Crystal  Space group  Case  Theory  Remark  Result
orthorhombic Cs2CdTe2  Ibam  -  DD-RSH-CAM with spin-orbit coupling  -  calculated E_g 3.43 eV
hexagonal Nb4Cu3  P6/mmm  (0001) surface plane  the study of adsorption in BEEF-vdW (on RPBE's structures)  -  standard deviation σ_BEEF of the binding energy of adsorbed OH 0.26 eV; BEEF-vdW ensemble spread of the Cl* binding energy 0.18 eV; σ_BEEF-vdW(ΔE_ads(Cl) − ΔE_ads(OH)) 0.15 eV
cubic Pr3Sn  Pm-3m  -  r²SCAN  4f moments left out  largest atom-resolved magnetic moment 0.21 μB; volume magnetization μ_0M 0.00 T; abs(P(E_F)) 0.00 %
L12 VIr3  -  (221) surface plane  GGA-PBEsol  -  specific surface energy 3.24 J/m^2
V15AsP64  C2  -  r²SCAN  -  calculated E_g 0.00 eV
rhombohedral RbUI6  R-3  -  r²SCAN+rVV10  -  bulk modulus B_0 12 GPa
BaRh3Sb2  C2/m  (201) surface  r²SCAN  -  specific surface energy 0.95 J/m^2
Y5TeSe4  C2/m  -  r²SCAN+rVV10  -  bulk modulus B_0 82 GPa
ZnIn2GeN4  Pmn21  -  HSE  -  calculated E_g 1.71 eV
Mn3C2  R-3c  interstitial Si  r²SCAN  -  partial atomic volume of a single added Si atom 13.3 Å^3; net cell magnetic moment change ΔM for one added Si atom -1.08 μB
monoclinic RhB26N27  Cm  -  r²SCAN+rVV10  -  total magnetic moment per atom 0.00 μB per atom
CuMgInTe3  C2221  -  r²SCAN+rVV10, without spin-orbit coupling, averaged at 300 K, over all directions  -  average effective mass of holes 0.72 m₀
orthorhombic Sc2Rh3Au3  Pmmm  -  r²SCAN  -  total magnetic moment per atom 0.00 μB per atom
triclinic Bi(N3)3  P-1  -  G0W0@r²SCAN (with r²SCAN's spin-orbit coupling added)  -  calculated G0W0+SOC direct band gap 3.39 eV; calculated minimum direct gap minus fundamental gap from G0W0 with spin-orbit coupling 0.04 eV
tetragonal FeRh3Al4  P4/mmm  -  r²SCAN  -  bulk modulus B_0 190 GPa
GdVO4  I41/a  wavelength: 589  HSE06 with independent particles, at long wavelengths  -  long-wavelength refractive index (HSE06-IPA) 2.13; static birefringence Δn (HSE06, IPA) 0.097